| Compound | Symmetry | Case | Functional | Remark | Result |
|---|---|---|---|---|---|
| Ag2PbS4Sn | C2/m, monoclinic | - | DFT (PBEsol) | - | density of states N(E) averaged over approximately EF ± 0.2 eV 0.217 states/eV per atom |
| PtSi | P6_3mc, hexagonal | - | DFT-LDA | doubtful | density of states N(E) averaged over approximately EF ± 0.2 eV 0.320 states/eV per atom; average Fermi velocity 9.444 10⁵ m/s |
| IrPt2NiSi4 | Pm | +3% biaxial strain in the (100) plane | DFT (PBEsol) | - | density of states N(E) averaged over approximately EF ± 0.2 eV 0.294 states/eV per atom; E(ε) − E(0) 25.90 meV per atom; average of the two in-plane principal stresses (tension taken as positive) 9.153 GPa |
| CuZn | P4mm, tetragonal | - | PW91 | doubtful | density of states N(E) averaged over approximately EF ± 0.2 eV 0.237 states/eV per atom |
| Cs | Im-3m | - | r²SCAN+SOC | - | density of states N(E) averaged over approximately EF ± 0.2 eV 1.183 states/eV per atom; average Fermi velocity 6.147 10⁵ m/s |
| AlCoNiTi | P4mm, tetragonal | - | r2SCAN meta-GGA | - | density of states N(E) averaged over approximately EF ± 0.2 eV 0.886 states/eV per atom; average Fermi velocity 2.750 10⁵ m/s |
| AuAg7 | Pmm2 | - | DFT (PBE) | - | density of states N(E) averaged over approximately EF ± 0.2 eV 0.259 states/eV per atom |
| Li2AgHF2 | P-3m1 | - | DFT (PBE) | doubtful | density of states N(E) averaged over approximately EF ± 0.2 eV 0.056 states/eV per atom |